Simulation summary

We ran r2SCAN on an interstitial H atom in Sc₆Ta₂C₇ [C2/m] and found that its E_bind (single H interstitial) is 1.50 eV, its lattice volume expansion due to a single hydrogen interstitial is -1.1 Å³ and its ΔM_tot of the cell on adding one H atom is -0.93 μB.
When an interstitial H atom in BeGa₂SnAs₄ [I4̄2m] is calculated with r2SCAN (remark: may include the filling of a band), the E_bind (single H interstitial) is -1.68 eV.
When an interstitial H atom in FeNi₈Ga₃ [Immm] is calculated with r2SCAN, the E_bind (single H interstitial) is -0.30 eV, the lattice volume expansion due to a single hydrogen interstitial is 2.6 Å³, the ΔM_tot of the cell on adding one H atom is 0.06 μB and the net moment loss −ΔM on addition of one H atom is -0.06 μB.
We ran r2SCAN on an interstitial H atom in Ta₃VC₄ [Pm3̄m] (remark: in a cell of 16 atoms) and found that its E_bind (single H interstitial) is -1.71 eV and its lattice volume expansion due to a single hydrogen interstitial is 3.2 Å³.
When an interstitial H atom in NiSn [P6₃/mmc] is calculated with r2SCAN, the E_bind (single H interstitial) is -0.41 eV, the lattice volume expansion due to a single hydrogen interstitial is 4.2 Å³ and the ΔM_tot of the cell on adding one H atom is 0.00 μB.
When an interstitial H atom in MgHfAs₂ [I4₁/amd] is calculated with r2SCAN, the E_bind (single H interstitial) is -1.07 eV, the lattice volume expansion due to a single hydrogen interstitial is 1.4 Å³ and the ΔM_tot of the cell on adding one H atom is 0.00 μB.
We ran LDA on an interstitial H atom in Ni₄GaSi₇ [P4̄3m] and found that its E_bind (single H interstitial) is -1.26 eV, its lattice volume expansion due to a single hydrogen interstitial is 4.8 Å³ and its ΔM_tot of the cell on adding one H atom is 0.00 μB.
We ran r2SCAN on an interstitial H atom in In₂Al₄O₉ [P3̄c1] (remark: may include the filling of a band) and found that its E_bind (single H interstitial) is -2.67 eV.
When interstitial H in rock-salt LaSb [Fm-3m] is calculated with r2SCAN, the E_bind (single H interstitial) is -0.75 eV, the lattice volume expansion due to a single hydrogen interstitial is -1.2 Å³ and the ΔM_tot of the cell on adding one H atom is 0.00 μB.
When an interstitial H atom in Sc₄Hf₂N₅ [C2/m] is calculated with r2SCAN, the E_bind (single H interstitial) is 0.59 eV, the lattice volume expansion due to a single hydrogen interstitial is 0.1 Å³ and the ΔM_tot of the cell on adding one H atom is 0.00 μB.
We ran r2SCAN on interstitial H in Ta4C3N [Pm-3m] and found that its E_bind (single H interstitial) is -2.19 eV, its lattice volume expansion due to a single hydrogen interstitial is 4.2 Å³ and its ΔM_tot of the cell on adding one H atom is 0.00 μB.
When interstitial H in ScZr3N3 [Pm-3m] is calculated with r2SCAN, the E_bind (single H interstitial) is 0.70 eV and the lattice volume expansion due to a single hydrogen interstitial is 0.7 Å³.
We ran r2SCAN on an interstitial H atom in HoB₄ [P4/mbm] (remark: 4f moments left out) and found that its E_bind (single H interstitial) is -0.49 eV, its lattice volume expansion due to a single hydrogen interstitial is 1.8 Å³ and its ΔM_tot of the cell on adding one H atom is 0.00 μB.
We ran r2SCAN+rVV10 on an interstitial H atom in NaMgSb [F4̄3m] and found that its E_bind (single H interstitial) is -1.21 eV, its lattice volume expansion due to a single hydrogen interstitial is 12.4 Å³ and its ΔM_tot of the cell on adding one H atom is 1 μB.
When an interstitial H atom in Ca₃Au₄Ga₇ [Immm] is calculated with r2SCAN, the E_bind (single H interstitial) is -0.31 eV, the lattice volume expansion due to a single hydrogen interstitial is 6.2 Å³ and the ΔM_tot of the cell on adding one H atom is 0.00 μB.
We ran r2SCAN on an interstitial H atom in Lu₃Au₃Sb₄ [I4̄3d] and found that its E_bind (single H interstitial) is -1.35 eV, its lattice volume expansion due to a single hydrogen interstitial is 6.9 Å³ and its ΔM_tot of the cell on adding one H atom is 0.00 μB.
We ran r2SCAN on an interstitial H atom in LuMg₂ [Cmcm] and found that its E_bind (single H interstitial) is 1.16 eV, its lattice volume expansion due to a single hydrogen interstitial is 1.3 Å³ and its ΔM_tot of the cell on adding one H atom is -0.82 μB.
When an interstitial H atom in Fe₁₂CN₂ [C2/c] is calculated with r2SCAN, the E_bind (single H interstitial) is -0.24 eV, the lattice volume expansion due to a single hydrogen interstitial is 0.9 Å³, the ΔM_tot of the cell on adding one H atom is -0.39 μB and the net moment loss −ΔM on addition of one H atom is 0.39 μB.
We ran BEEF-vdW on an interstitial H atom in half-Heusler TaIrGe (remark: in a cell of 12 atoms, may include the filling of a band) and found that its E_bind (single H interstitial) is -1.78 eV.
When interstitial H in ErScNi [Pnma] is calculated with BEEF-vdW (remark: 4f moments left out), the E_bind (single H interstitial) is 0.55 eV, the lattice volume expansion due to a single hydrogen interstitial is 2.2 Å³ and the ΔM_tot of the cell on adding one H atom is 0.00 μB.
When an interstitial H atom in Ni₃Ge₂ [P6̄m2] is calculated with r2SCAN, the E_bind (single H interstitial) is -0.26 eV, the lattice volume expansion due to a single hydrogen interstitial is 3.9 Å³ and the ΔM_tot of the cell on adding one H atom is 0.00 μB.
We ran r2SCAN on an interstitial H atom in fluorite-type CuAl₂ and found that its E_bind (single H interstitial) is -0.71 eV, its lattice volume expansion due to a single hydrogen interstitial is 2.3 Å³ and its ΔM_tot of the cell on adding one H atom is 0.00 μB.
When an interstitial H atom in HfSiAs [P4/nmm] is calculated with r2SCAN, the E_bind (single H interstitial) is -0.39 eV, the lattice volume expansion due to a single hydrogen interstitial is 3.2 Å³ and the ΔM_tot of the cell on adding one H atom is 0.00 μB.
We ran r2SCAN+rVV10 on interstitial H in K3BiTe3 [P213] and found that its E_bind (single H interstitial) is -0.91 eV, its lattice volume expansion due to a single hydrogen interstitial is 7.8 Å³ and its ΔM_tot of the cell on adding one H atom is 1 μB.
When an interstitial H atom in double perovskite Sr₂InTaO₆ is calculated with r2SCAN, the E_bind (single H interstitial) is -2.87 eV, the lattice volume expansion due to a single hydrogen interstitial is 5.9 Å³ and the ΔM_tot of the cell on adding one H atom is 1 μB.
When an interstitial H atom in Fe₇Al [I4/mmm] is calculated with r2SCAN, the E_bind (single H interstitial) is -0.13 eV, the lattice volume expansion due to a single hydrogen interstitial is 3.1 Å³, the ΔM_tot of the cell on adding one H atom is -0.01 μB and the net moment loss −ΔM on addition of one H atom is 0.01 μB.
We ran r2SCAN on an interstitial H atom in Y₆Mg₂₃ [Fm3̄m] and found that its E_bind (single H interstitial) is 0.85 eV, its lattice volume expansion due to a single hydrogen interstitial is 0.5 Å³ and its ΔM_tot of the cell on adding one H atom is 0.00 μB.
We ran r2SCAN+rVV10 on an interstitial H atom in Rh₄Sb₃Te₅ [R3] and found that its E_bind (single H interstitial) is -0.69 eV, its lattice volume expansion due to a single hydrogen interstitial is 3.1 Å³ and its ΔM_tot of the cell on adding one H atom is 0.00 μB.
We ran r2SCAN on an interstitial H atom in PtSi [P2₁2₁2₁] and found that its E_bind (single H interstitial) is -1.43 eV, its lattice volume expansion due to a single hydrogen interstitial is 6.7 Å³ and its ΔM_tot of the cell on adding one H atom is 0.00 μB.
When interstitial H in Pd4In3Sb5 [P-43m] is calculated with r2SCAN, the E_bind (single H interstitial) is -0.98 eV, the lattice volume expansion due to a single hydrogen interstitial is 10.2 Å³ and the ΔM_tot of the cell on adding one H atom is 0.00 μB.
When an interstitial H atom in Nb₃N₅ [Cmcm] is calculated with r2SCAN (remark: in a cell of 32 atoms), the E_bind (single H interstitial) is -0.15 eV and the lattice volume expansion due to a single hydrogen interstitial is 1.6 Å³.
We ran r2SCAN on interstitial H in YPdGa [Pnma] and found that its E_bind (single H interstitial) is 0.18 eV, its lattice volume expansion due to a single hydrogen interstitial is 2.3 Å³ and its ΔM_tot of the cell on adding one H atom is 0.00 μB.